| Compound | Space group | System | Theory | Remark | Result |
|---|---|---|---|---|---|
| Ca8BiSb3O2 | Amm2 | - | rSCAN | - | harmonic mean of the directional hole effective masses 0.275 m_0 |
| ScYSi2O7 | C2, #5 | - | DFT (PBE) | doubtful | harmonic mean of the directional hole effective masses 2.498 m_0 |
| TiSiO4 (titanium orthosilicate) | Cmmm, #65 | - | DFT (PBEsol) | - | harmonic mean of the directional hole effective masses 1.782 m_0; modulus of rigidity (Hill average) 149.6 GPa; E_VRH 375.8 GPa; Poisson's ratio (Voigt–Reuss–Hill average) 0.256; longitudinal sound speed in the polycrystalline material 10.36 km s⁻¹ |
| HfSiC2 | R3m, #160 | - | DFT (r2SCAN) | doubtful | harmonic mean of the directional hole effective masses 1.289 m_0 |
| Cd2Hg2Mg3ZnSe8 | Cm, #8 | - | DFT (PBE) | - | harmonic mean of the directional hole effective masses 0.229 m_0; CdHgZn2Se4–CdHgMg2Se4 mixing energy (Pmm2 endmembers as reference) 1.304 meV atom⁻¹ |
| Hf3ZrSn4S16 | P2/m, #10 | - | DFT (PBEsol) | - | harmonic mean of the directional hole effective masses 0.336 m_0; ZrSnS4–HfSnS4 mixing energy (Imma endmembers as reference) 0.101 meV atom⁻¹ |
| Mo2SeSTe2 | - | sheet | LDA (VWN) | - | harmonic mean of the directional hole effective masses 2.360 m_0 |
| CdMnSeTe | R3m, #160 | - | DFT (PBE) | not the ground state | harmonic mean of the directional hole effective masses 0.165 m_0; maximum spin magnetic moment on a single atom 4.801 μB |